Relaxed structures from a DFT study of these cases:
- solid La(C13H28N3)(C5H5)2 (C13H28N3 has SMILES CC(C)N=C([N-]C(C)C)N(C(C)C)C(C)C); molecular crystal, hypothetical packing copied from the Y analogue
- gaseous La(C13H28N3)(C5H5)2 (C13H28N3 has SMILES CC(C)N=C([N-]C(C)C)N(C(C)C)C(C)C); hypothetical packing copied from the Y analogue

They can include metastable forms, forms that only their symmetry keeps from distorting, and reference structures, such as a clean host or a free molecule. Many lattices were held, and may come from another functional.

The crystal (La(C13H28N3)(C5H5)2), relaxed in rev-vdW-DF2 with the lattice free:
{"group": "P2_1/c", "cell": {"a": 8.774, "b": 30.249, "c": 10.655, "beta": 124.68}, "sites": [["C", "4e", 0.0216, 0.6631, 0.8517], ["C", "4e", 0.0414, 0.6296, 0.5287], ["C", "4e", 0.0603, 0.6041, 0.2862], ["C", "4e", 0.0732, 0.0913, 0.663], ["C", "4e", 0.0806, 0.6203, 0.9178], ["C", "4e", 0.134, 0.5853, 0.5425], ["C", "4e", 0.1686, 0.1604, 0.7709], ["C", "4e", 0.1996, 0.0522, 0.3103], ["C", "4e", 0.2063, 0.0027, 0.9481], ["C", "4e", 0.2273, 0.1161, 0.7798], ["C", "4e", 0.2425, 0.2397, 0.4954], ["C", "4e", 0.2441, 0.2201, 0.3748], ["C", "4e", 0.2485, 0.0185, 0.4356], ["C", "4e", 0.2669, 0.7091, 0.4022], ["C", "4e", 0.2808, 0.5418, 0.4343], ["C", "4e", 0.2959, 0.6621, 0.3652], ["C", "4e", 0.297, 0.5405, 0.2989], ["C", "4e", 0.31, 0.5804, 0.7044], ["C", "4e", 0.3732, 0.0662, 0.3189], ["C", "4e", 0.4004, 0.2242, 0.6359], ["C", "4e", 0.402, 0.1923, 0.4407], ["C", "4e", 0.4131, 0.6643, 0.3003], ["C", "4e", 0.4984, 0.1948, 0.6021], ["H", "4e", 0.0006, 0.1301, 0.8918], ["H", "4e", 0.0364, 0.5589, 0.5269], ["H", "4e", 0.0733, 0.0562, 0.6399], ["H", "4e", 0.0772, 0.0126, 0.8404], ["H", "4e", 0.0829, 0.1353, 0.0873], ["H", "4e", 0.1045, 0.0361, 0.1987], ["H", "4e", 0.1084, 0.6926, 0.8871], ["H", "4e", 0.1241, 0.0082, 0.4296], ["H", "4e", 0.1384, 0.6571, 0.5577], ["H", "4e", 0.1396, 0.2369, 0.9823], ["H", "4e", 0.1415, 0.2252, 0.2531], ["H", "4e", 0.1594, 0.5392, 0.1896], ["H", "4e", 0.1812, 0.0022, 0.0382], ["H", "4e", 0.1867, 0.709, 0.4526], ["H", "4e", 0.191, 0.7293, 0.2972], ["H", "4e", 0.219, 0.6114, 0.0148], ["H", "4e", 0.2536, 0.1876, 0.8452], ["H", "4e", 0.2756, 0.5856, 0.788], ["H", "4e", 0.3089, 0.0289, 0.9778], ["H", "4e", 0.3138, 0.5112, 0.9261], ["H", "4e", 0.3365, 0.089, 0.2251], ["H", "4e", 0.3408, 0.6839, 0.194], ["H", "4e", 0.346, 0.0333, 0.5493], ["H", "4e", 0.366, 0.1033, 0.8636], ["H", "4e", 0.3706, 0.6424, 0.4717], ["H", "4e", 0.3706, 0.5695, 0.2967], ["H", "4e", 0.3718, 0.6781, 0.815], ["H", "4e", 0.3738, 0.5475, 0.7248], ["H", "4e", 0.3742, 0.5107, 0.3068], ["H", "4e", 0.401, 0.7255, 0.482], ["H", "4e", 0.413, 0.6055, 0.7238], ["H", "4e", 0.4237, 0.5452, 0.5389], ["H", "4e", 0.4393, 0.6311, 0.2741], ["H", "4e", 0.4399, 0.2339, 0.7493], ["H", "4e", 0.4427, 0.1727, 0.3784], ["H", "4e", 0.4441, 0.0373, 0.3109], ["H", "4e", 0.4526, 0.1803, 0.1184], ["H", "4e", 0.472, 0.0832, 0.4279], ["La", "4e", 0.165, 0.1498, 0.5054], ["N", "4e", 0.1117, 0.0907, 0.3246], ["N", "4e", 0.1177, 0.6412, 0.2565], ["N", "4e", 0.1778, 0.5814, 0.4285]]}

A free molecule (23 C, 38 H, 1 La and 3 N atoms), relaxed in rev-vdW-DF2:
65
pbc="F F F"
H -0.412 3.07 0.922
H 0.817 3.639 2.075
H 0.406 1.908 1.997
H 2.976 1.715 1.857
H 3.243 3.454 1.597
H 3.838 2.284 0.403
H 1.418 -0.693 -2.139
H 1.048 0.664 -3.236
H 2.652 -0.11 -3.284
H 1.938 2.975 -2.802
H 3.321 3.206 -1.697
H 3.513 2.207 -3.15
H -1.025 0.828 -3.201
H -2.298 2.079 -3.229
H -2.641 0.464 -2.551
H -3.435 1.533 -0.403
H -3.099 3.144 -1.09
H -2.402 2.674 0.485
H 1.761 -0.078 2.907
H 3.142 -1.209 2.822
H 1.469 -1.829 2.765
H 2.009 -3.036 0.544
H 3.676 -2.411 0.656
H 2.705 -2.111 -0.811
H 1.702 3.569 -0.236
H 3.282 0.767 -1.139
H -0.678 2.526 -1.379
H 2.808 -0.07 0.633
H -1.347 -1.822 -2.905
H -3.804 -2.367 -1.92
H 0.43 -3.394 -1.627
H -3.539 -4.271 -0.026
H -0.923 -4.909 0.156
H -4.564 -0.397 1.729
H -4.032 -2.947 2.44
H -2.484 1.138 2.514
H -1.629 -2.987 3.668
H -0.676 -0.458 3.716
N 1.359 1.54 -0.583
N -0.875 0.638 -0.477
N 0.783 -0.618 0.43
C 0.545 2.819 1.393
C 3.008 2.504 1.091
C 1.835 0.205 -2.618
C 2.812 2.48 -2.347
C -1.872 1.249 -2.642
C -2.659 2.31 -0.52
C 2.128 -1.006 2.441
C 2.663 -2.186 0.286
C 1.659 2.638 0.363
C 2.373 1.215 -1.602
C -1.44 1.733 -1.251
C 2.128 -0.892 0.911
C 0.431 0.517 -0.196
C -1.577 -2.539 -2.119
C -2.867 -2.82 -1.595
C -0.643 -3.364 -1.446
C -2.73 -3.824 -0.602
C -1.354 -4.156 -0.504
C -3.66 -0.748 2.227
C -3.382 -2.088 2.603
C -2.57 0.061 2.646
C -2.117 -2.109 3.243
C -1.617 -0.779 3.274
La -1.526 -1.526 0.534

A free molecule (23 C, 38 H, 1 La and 3 N atoms), relaxed in rev-vdW-DF2:
65
pbc="F F F"
H 2.651 -2.181 3.067
H 3.39 -3.239 1.839
H 1.617 -3.107 1.955
H 1.345 -2.38 -0.494
H 3.074 -2.795 -0.554
H 2.517 -1.224 -1.176
H 0.308 2.043 1.73
H 0.316 1.156 3.279
H 1.323 2.616 3.077
H 2.293 -0.149 4.041
H 3.808 -0.169 3.092
H 3.27 1.333 3.864
H -1.889 0.13 2.867
H -2.384 -1.5 3.406
H -3.022 -0.829 1.881
H -2.171 -2.939 0.671
H -1.503 -3.567 2.201
H -0.451 -3.387 0.769
H 2.016 0.114 -2.82
H 2.94 1.64 -2.939
H 1.166 1.653 -3.103
H 1.02 3.397 -1.292
H 2.795 3.377 -1.116
H 1.751 3.127 0.308
H 3.593 -0.937 1.024
H 2.796 1.47 1.483
H -0.072 -1.526 2.43
H 2.728 0.948 -0.548
H -2.864 3.269 -2.806
H -1.44 3.686 -0.545
H -4.821 1.499 -2.242
H -2.514 2.172 1.408
H -4.613 0.828 0.365
H -3.958 -1.873 -2.763
H -3.235 0.083 -4.476
H -1.706 -3.081 -1.881
H -0.541 0.082 -4.656
H 0.401 -1.871 -3.043
N 1.618 -0.316 1.352
N -0.635 -0.684 0.596
N 0.62 0.786 -0.599
C 2.559 -2.542 2.036
C 2.363 -1.972 -0.388
C 0.943 1.718 2.568
C 2.921 0.428 3.344
C -2.128 -0.889 2.526
C -1.284 -2.933 1.327
C 2.01 1.184 -2.565
C 1.859 2.915 -0.765
C 2.581 -1.394 1.014
C 2.117 0.848 2.11
C -0.95 -1.501 1.759
C 1.856 1.406 -1.054
C 0.543 -0.067 0.437
C -3.036 2.792 -1.842
C -2.291 3.015 -0.653
C -4.068 1.865 -1.544
C -2.857 2.222 0.376
C -3.955 1.509 -0.176
C -2.937 -1.604 -3.035
C -2.558 -0.578 -3.938
C -1.754 -2.242 -2.574
C -1.142 -0.577 -4.029
C -0.646 -1.606 -3.186
La -1.686 0.345 -1.402

A free molecule (23 C, 38 H, 1 La and 3 N atoms), relaxed in rev-vdW-DF2:
65
pbc="F F F"
H -1.269 -2.198 3.856
H -2.808 -2.755 3.153
H -2.369 -1.029 3.092
H -2.574 -0.897 0.535
H -3.241 -2.533 0.749
H -1.949 -2.25 -0.441
H 2.45 -0.582 0.926
H 2.221 -0.444 2.69
H 3.33 -1.674 2.024
H 1.004 -2.173 4
H 0.409 -3.671 3.226
H 2.153 -3.379 3.36
H 1.501 1.918 2.469
H 0.306 2.67 3.565
H 0.403 3.184 1.86
H -2.1 2.669 1.592
H -2.181 2.139 3.293
H -2.723 1.049 1.987
H -1.259 -2.04 -2.496
H -0.018 -3.175 -3.099
H 0.161 -1.424 -3.374
H 2.462 -1.508 -2.322
H 2.265 -3.262 -2.057
H 2.699 -2.193 -0.697
H -1.029 -3.344 1.568
H 1.467 -2.949 1.067
H -0.446 0.389 2.844
H 0.248 -2.827 -0.638
H 1.59 3.485 -3.98
H 2.742 1.071 -3.616
H 1.501 4.736 -1.591
H 3.359 0.826 -0.999
H 2.6 3.09 0.253
H -2.267 4.165 -1.963
H -1.218 3.279 -4.286
H -3.286 2.036 -0.643
H -1.589 0.608 -4.405
H -2.867 -0.157 -2.149
N -0.041 -1.496 1.517
N -0.294 0.785 0.792
N 0.367 -0.719 -0.775
C -1.968 -2.052 3.024
C -2.317 -1.968 0.553
C 2.373 -1.155 1.861
C 1.182 -2.891 3.184
C 0.477 2.314 2.537
C -1.972 1.804 2.265
C -0.18 -2.183 -2.648
C 2.096 -2.268 -1.612
C -1.299 -2.271 1.657
C 1.231 -2.174 1.832
C -0.55 1.243 2.149
C 0.602 -2.042 -1.335
C 0.01 -0.487 0.499
C 1.94 3.079 -3.032
C 2.543 1.809 -2.839
C 1.889 3.734 -1.775
C 2.875 1.684 -1.464
C 2.472 2.872 -0.807
C -2.239 3.128 -2.298
C -1.691 2.664 -3.522
C -2.78 2.011 -1.607
C -1.883 1.259 -3.582
C -2.559 0.857 -2.399
La 0.034 1.616 -1.529
